At the PBEsol level, wurtzite-type AlN with beryllium substituted on 25% and silicon on 25% of the cation sites (zero stress, one Al24Be12Si12N48 SQS supercell, coherent switching path through the planar layered-hexagonal structure) (remark: the same calculation in r2SCAN+rVV10 missed its lab check; real films switch at far lower fields) shows an intrinsic coercive field from the path's steepest slope (forward) of 36.0 MV/cm and an intrinsic coercive field from the path's steepest slope (backward) of 35.7 MV/cm. According to r²SCAN+rVV10, one N2 molecule in WO3 glass (diffusion bottleneck in a single cell, its center 3.27 Å from the closest atom of the guest-free glass, closest contact d(N–O) = 3.15 Å) (remark: not checked against measurements; a learned potential made the glass; its cells are open ones, with large voids; the gas only turns or shifts at the saddle; a lower path may be missing; the top is approximate, as no saddle converged) has a barrier to permeation (highest point of the easiest path through the glass, relative to the free gas) of -0.16 eV, a barrier to diffusion (highest point of the easiest path through the glass, relative to the lowest site) of 0.17 eV and a zero-point correction to the barrier to permeation of 0.01 eV.